GaAl2AsSe3 in Cm, gap: HSE06, wavelength: 589, thickness: 500 by an independent-particle absorption spectrum with spin-orbit coupling (r²SCAN, with HSE06's shift) -> computed height of the onset of absorption above the band gap with spin-orbit coupling 0.58 eV, refractive index at 589 nm with spin-orbit coupling 2.77, birefringence at 589 nm with spin-orbit coupling 0.069
AgAu3Se2 in R-3m, gap: HSE06, wavelength: 589, thickness: 500 by an independent-particle absorption spectrum with spin-orbit coupling (r²SCAN, with HSE06's shift) -> computed height of the onset of absorption above the band gap with spin-orbit coupling 0.41 eV, refractive index at 589 nm with spin-orbit coupling 4.19, birefringence at 589 nm with spin-orbit coupling 0.902
Hg6(PF6)Te4F3 in I4/m, gap: HSE06, wavelength: 589, thickness: 500 by an independent-particle absorption spectrum with spin-orbit coupling (r²SCAN, with HSE06's shift) -> computed height of the onset of absorption above the band gap with spin-orbit coupling 0.21 eV, refractive index at 589 nm with spin-orbit coupling 2.41, birefringence at 589 nm with spin-orbit coupling 0.026
AgTe in Pnma, gap: HSE06, wavelength: 589, thickness: 30 by an independent-particle absorption spectrum with spin-orbit coupling (r²SCAN, with HSE06's shift) -> computed height of the onset of absorption above the band gap with spin-orbit coupling 0.01 eV, refractive index at 589 nm with spin-orbit coupling 3.92, birefringence at 589 nm with spin-orbit coupling 0.234
TlAcTe2 in R-3m, gap: HSE06, wavelength: 589, thickness: 500 by an independent-particle absorption spectrum with spin-orbit coupling (PBE, with HSE06's shift) -> computed height of the onset of absorption above the band gap with spin-orbit coupling 0.69 eV, spread of the onset of absorption between polarisations with spin-orbit coupling 0.13 eV, absorption coefficient at 589 nm with spin-orbit coupling 0.52 per μm, limiting solar efficiency of a film 500 nm thick with spin-orbit coupling 13.2 %, refractive index at 589 nm with spin-orbit coupling 3.51, birefringence at 589 nm with spin-orbit coupling 0.153
Cs2SBr4 in P4/mmm, gap: HSE06, wavelength: 589, thickness: 500 by an independent-particle absorption spectrum with spin-orbit coupling (r²SCAN, with HSE06's shift) -> computed height of the onset of absorption above the band gap with spin-orbit coupling 0.76 eV, refractive index at 589 nm with spin-orbit coupling 2.06, birefringence at 589 nm with spin-orbit coupling 0.611
chalcopyrite InGaP2, gap: HSE06, wavelength: 1550, thickness: 500 by an independent-particle absorption spectrum with spin-orbit coupling (PBE, with HSE06's shift) -> computed height of the onset of absorption above the band gap with spin-orbit coupling 0.05 eV, spread of the onset of absorption between polarisations with spin-orbit coupling 0.02 eV, absorption coefficient at 1550 nm with spin-orbit coupling 0.00 per μm, limiting solar efficiency of a film 500 nm thick with spin-orbit coupling 20.4 %, refractive index at 1550 nm with spin-orbit coupling 3.11, birefringence at 1550 nm with spin-orbit coupling 0.021
antiperovskite Mg3SbN, gap: HSE06, wavelength: 589, thickness: 500 by an independent-particle absorption spectrum with spin-orbit coupling (PBE, with HSE06's shift) -> computed height of the onset of absorption above the band gap with spin-orbit coupling 0.17 eV, spread of the onset of absorption between polarisations with spin-orbit coupling 0.00 eV, absorption coefficient at 589 nm with spin-orbit coupling 9.47 per μm, limiting solar efficiency of a film 500 nm thick with spin-orbit coupling 27.7 %, refractive index at 589 nm with spin-orbit coupling 3.93, birefringence at 589 nm with spin-orbit coupling 0.000